DFT results

Within DFT-PBEsol, a Te_{Se} center (3-fold site) in a sheet of SbSe2 (substituted fraction x = 1/48) is found to have a computed maximum gap around the Fermi energy of 0.968 eV and a computed E_LUMO − E_HOMO of 0.968 eV.

The (10-10) surface of MgLaAg2 (P63/mmc) (8.3 Å film) was studied in DFT-r2SCAN, where its work function Φ equals 3.14 eV.

Within DFT-PBEsol, TaFeRhZn (F-43m) is found to have a ΔEf of -0.36 eV/atom.

Within r2SCAN+SOC, a (11-20)-oriented Au2GeSb surface (R-3m) (7.9 Å thick film) (remark: doubtful: it includes the strain energy of another functional's geometry) is found to have a surface formation energy of 0.64 J m-2.

Within PET-OMat-S (machine-learned potential), a (101)-oriented CuFe4Rh5 surface (P4/mmm) (5.8 Å thick film) is found to have a surface formation energy of 2.23 J m-2.

Within DFT-PBEsol, a thin film exposing the (11-20) face of BPt (≈9 Å thick, Pt → Ni substitution at the outermost Pt sites) is found to have a work function Φ of 4.96 eV.

Within DFT-PBEsol, CaGa4Sr (F-43m) is found to have an electronic DOS in a window of about ±0.4 eV centered on the Fermi energy of 0.458 states/eV per atom.

AgHfZr (I4mm) was studied in DFT-HSE06, where its computed band gap equals 0.00 eV.

Br substituting for Te (site 3 of 3) in Zr5Te6 (P-3m1) (1 in 18) was studied in DFT (LDA) (remark: doubtful: it includes the strain energy of another functional's geometry), where its substitutional energy equals -0.06 eV.

Within DFT-r2SCAN, a Ti_{W}× center (next to 2 Ti and 6 W) in Ti3W5 (C2/m) (24-atom host supercell) is found to have an electronic DOS in a window of about ±0.4 eV centered on the Fermi energy of 0.976 states/eV per atom.

A V_{W}× center in Mo2Te8TiW (P-6m2) (supercell size: 48 atoms, reference: pure elements) was studied in OFR2 (remark: doubtful: it includes the strain energy of another functional's geometry), where its formation energy equals 2.55 eV.

A thin film exposing the (001) face of Mo2Nb3W (around 14 Å thick, {110} surface in the parent cubic setting) was studied in MS0, where its electronic DOS in a window of about ±0.2 eV centered on the Fermi energy equals 0.835 states/eV per atom.